At the DFT (PBEsol) level, a two-dimensional structure of InSbSeTe₂ shows a cell length a of 4.165 Å, a unit-cell edge length b of 7.197 Å, an average nearest-neighbor distance of 2.910 Å, a height difference Δz between the highest and lowest atoms of 6.756 Å, a mean interatomic distance between selenium and its 3 nearest neighbouring atoms of 2.970 Å and a mean interatomic distance between tellurium and its 3 nearest neighbouring atoms of 2.899 Å.

At the MACE-MPA-0 (machine-learned potential) level, trigonal Co₂NiSi₆(10-10) surface [P-3m1, no. 164] (thickness t = 9.9 Å) shows a surface energy per unit area of 1.64 J/m^2.

According to PBE+D3(BJ), beta-InSe [P63/mmc] has a cell length a of 4.020 Å, a cell parameter along the c axis of 16.71 Å, a density ρ of 5.504 g/cm³, an average nearest-neighbor distance of 2.655 Å and a mean interlayer distance of 8.355 Å. Experimentally, it has a = 4, c = 16.62 Å (β, exfoliated flakes, X-ray diffraction) and a density of 5.55 g/cm³ (hexagonal).

At the DFT (LDA) level, a neutral H interstitial in TaV4Cr [F-43m] (24-atom cell, from the pure elements) (remark: doubtful: it includes the strain energy of another functional's geometry) shows an E_form of -0.84 eV.

At the PBE+D3(BJ) level, Cl substituting for Se in 2H-WSe2 [P63/mmc] (1 in 16) shows a calculated highest occupied to lowest unoccupied eigenvalue gap of 0.000 eV.

According to DFT (PBE), Fe [Fm-3m] (remark: doubtful) has a maximum spin magnetic moment on a single atom of 1.054 μB. Experiment gives Fe (fcc, Fm-3m) an ordered moment of 0.7 μB (for Fe, metastable fcc phase).

At the DFT (PBE) level, orthorhombic KLa₂NaO₁₂Sn₄ [Pmm2, no. 25] shows a formation energy from the elements of -2.09 eV per atom.

At the DFT (r2SCAN) level, N-site C (C_N) (next to 4 Ga) in hexagonal Ga₂InN₃ [P6₃mc, no. 186] (16.7% C-doped) shows a calculated highest occupied to lowest unoccupied eigenvalue gap of 0.000 eV.

At the DFT (PBE) level, PdNiGeSi [Pmn21] shows a formation energy from the elements of -0.40 eV per atom.

According to PET-OMat-S (machine-learned potential), monoclinic Hf₄SnZn(010) surface [C2/m, no. 12] (thickness t = 3.6 Å) has a surface energy per unit area of 1.62 J/m^2.

According to HSE06@PBE, a two-dimensional structure of tetragonal BiI₂LaO₂ [P4mm, no. 99] (3 layers thick) has a calculated E_gap of 1.56 eV.

At the DFT (PBEsol) level, orthorhombic NbO₈Sc₂Ta [Immm, no. 71] shows a formation energy from the elements of -3.18 eV per atom.

According to DFT (PBEsol), neutral Cu on the Al site (Cu_Al) (site 3 of 3) in monoclinic Al₆Cu [C2/m, no. 12] (35-site supercell, μ_Al at the Al-rich limit) has an E_form of 0.09 eV.

According to DFT (PBEsol), Ge-site Al (Al_Ge) (4-fold site) in cubic spinel Ge₃N₄ (on 1 of 12 sublattice sites) has a calculated largest energy gap near the Fermi level of 2.070 eV and a calculated highest occupied to lowest unoccupied eigenvalue gap of 0.000 eV.

At the DFT (r2SCAN) level, tetragonal MoO₆W [P4/mmm, no. 123] shows a calculated E_gap of 0.51 eV.

At the HSE06+D3(BJ) level, a two-dimensional structure of GeSn₂Te₆ (remark: doubtful: this k-mesh is coarse for a metal) shows a work function φ of 5.33 eV.

According to BLYP, monoclinic Al₅Cu₃Ru₂(110) surface [C2/m, no. 12] (thickness t = 7.9 Å) has a work function φ of 3.91 eV.

At the DFT (PBEsol) level, N-site S (S_N) (site 1 of 2) in monoclinic CHf₂N [P2/m, no. 10] (on 1 of 6 sublattice sites) shows a density of states within about 0.4 eV of the Fermi energy of 0.251 states/eV per atom.

At the DFT (PBE) level, tetragonal AlBr₂Cl₄Cs₂In [I4/mmm, no. 139] shows an average volume per atom of 33.9 Å3/atom.

At the DFT (LDA) level, the neutral vacancy (V_Ge) (site 2 of 2) in ST12 Ge (24-site supercell, all Δμ = 0 relative to the elemental phases) (remark: doubtful: it includes the strain energy of another functional's geometry) shows an E_form of 2.12 eV.

According to r²SCAN+D3(BJ), Mg-site Al (Al_Mg) in tetragonal Cl₄MgZn [P-4m2, no. 115] (on 1 of 4 sublattice sites) has a calculated largest energy gap near the Fermi level of 3.763 eV and a calculated highest occupied to lowest unoccupied eigenvalue gap of 0.015 eV.

At the DFT (PBE) level, orthorhombic Ga₃PSb₂(010) surface [Imm2, no. 44] (thickness t = 18.7 Å) shows an electron affinity (EA) of 4.03 eV.

At the DFT (PBEsol) level, a neutral Cd vacancy in MgCdS2 [P3m1] (36-atom cell, from the pure elements) shows an E_form of 4.36 eV.

According to DFT (PBEsol), neutral Br on the Cl site (Br_Cl) (site 2 of 2) in tetragonal BrCl₄Li₅ [I4/mmm, no. 139] (50-site supercell, all Δμ = 0 relative to the elemental phases) has an E_form of 0.49 eV.